DFT results

DFT (r2SCAN) run on FeSi-type OsSi, (111)-oriented surface, terminated by a half-occupied layer of Os over 3 Si and, on the other side, terminated by a half-occupied layer of Os over Si finished: mean specific surface energy = 2.52 J m-2, mean direction-averaged surface stress (tensile positive) = 3.6 N/m
DFT (r2SCAN) run on monoclinic Ca3Ga4Ge2 (space group No. 12), (201)-oriented surface, terminated by Ga over GaGe and, on the other side, terminated by 3 Ca over Ga finished: mean specific surface energy = 1.06 J m-2, mean direction-averaged surface stress (tensile positive) = 0.1 N/m
DFT (r2SCAN) run on tetragonal Mg5Pt4Au (space group No. 123), (001)-oriented surface, terminated by Au over Mg and, on the other side, terminated by Mg over Pt, Mg, Pt, Mg, Pt, Mg and Pt finished: mean specific surface energy = 1.18 J m-2, mean direction-averaged surface stress (tensile positive) = 1.5 N/m
DFT (r2SCAN) run on FeSi (space group Pm-3m), (111) surface, ending in Si over Fe and, on the other side, ending in Fe over Si finished: mean specific surface energy = 2.51 J m-2, mean direction-averaged surface stress (tensile positive) = 3.5 N/m
DFT (r2SCAN) run on LaPt2Sb2 (space group P21/m), (001) surface, ending in La over Sb and, on the other side, ending in Pt over 2 Sb finished: mean specific surface energy = 0.98 J m-2, mean direction-averaged surface stress (tensile positive) = -0.2 N/m
DFT (r2SCAN) run on hexagonal ZrRuAs (space group No. 189), (11-21)-oriented surface, terminated by 2 As over 2 Zr and, on the other side, terminated by RuAs over Zr finished: mean specific surface energy = 1.47 J m-2, mean direction-averaged surface stress (tensile positive) = 1.5 N/m
r²SCAN+rVV10 run on rhombohedral SnBi3 (space group No. 166), (11-20)-oriented surface, terminated by 2 Bi over SnBi and, on the other side, terminated by SnBi over 2 Bi finished: mean specific surface energy = 0.56 J m-2, mean direction-averaged surface stress (tensile positive) = 0.6 N/m
DFT (r2SCAN) run on orthorhombic Ca2PdPtSn4 (space group No. 38), (100)-oriented surface, terminated by a half-occupied layer of Sn over Sn and CaPt and, on the other side, terminated by a half-occupied layer of Sn over CaPd finished: mean specific surface energy = 0.79 J m-2, mean direction-averaged surface stress (tensile positive) = 1.4 N/m
DFT (r2SCAN) run on orthorhombic PbAl2O4 (space group No. 40), (120)-oriented surface, terminated by a half-occupied layer of O over O and Al finished: mean specific surface energy = 1.42 J m-2, filled surface-state level above Ev = 0.95 eV, energy separation of unfilled surface states below the conduction-band bottom = 0.18 eV, mean direction-averaged surface stress (tensile positive) = -0.6 N/m
DFT (r2SCAN) run on PrMnB4 (space group Pbam), (010) surface, ending in 2 B over Pr finished: mean specific surface energy = 2.22 J m-2, mean direction-averaged surface stress (tensile positive) = 0.6 N/m
DFT (r2SCAN) run on hexagonal CaPd5 (space group No. 191), (10-11)-oriented surface, terminated by a half-occupied layer of Pd over Pd and Pd and, on the other side, terminated by a half-occupied layer of Pd over CaPd2 finished: mean specific surface energy = 1.48 J m-2, mean direction-averaged surface stress (tensile positive) = 1.3 N/m
DFT (r2SCAN) run on Th6Mg23 (space group Fm-3m), (100) surface, ending in 4 Mg over 4 Mg and Th and, on the other side, ending in Th4Mg3 over 4 Mg finished: mean specific surface energy = 0.99 J m-2, mean direction-averaged surface stress (tensile positive) = 0.8 N/m